According to r2SCAN+rVV10//rev-vdW-DF2, CH<sub>2</sub>NCH<sub>2</sub>* dissociating to CH<sub>2</sub>NCH* + H* on Al/Cu-terminated η2-CuAl(001) (b < c < a) (remark: not checked against measurements) has a reaction energy (each species adsorbed separately) of 0.57 eV.
According to RPBE//rev-vdW-DF2, SiCH3* → CH3* + Si* on the Co/Si-terminated CoSi2(110) surface (remark: not checked against measurements) has a reaction energy (each species adsorbed separately) of 0.78 eV.
According to optB88-vdW//rev-vdW-DF2, splitting of Hf(CH<sub>3</sub>O)(CH<sub>3</sub>)* into Hf(CH<sub>3</sub>)* + CH<sub>3</sub>O* on the mixed hafnium/nitrogen-terminated HfN(100) surface (remark: this method puts whole depositions too far uphill) has a reaction energy (each species adsorbed separately) of 1.13 eV.
According to r2SCAN+rVV10//rev-vdW-DF2, *CH<sub>2</sub>CHCH → *CH<sub>2</sub>CHC + *H over Pt(111) (remark: not checked against measurements) has a reaction energy (each species adsorbed separately) of -0.28 eV.